- rock-salt PbS(110), t_film = 4.2 Å: DFT-PBE electron affinity χ 3.0 eV [experimental value: PbS (Fm-3m): electron affinity = 4.6 eV (300 K)]
- Bi3SbTe6, sheet: DFT-PBEsol electron affinity χ 4.4 eV
- Ga2TeSe [P-3m1], sheet, 2 layers: HSE06@PBE (remark: doubtful) electron affinity χ 4.3 eV
- MgZnO2 [P-6m2], (11-20) surface, 5.2 Å film: DFT (LDA) electron affinity χ 3.9 eV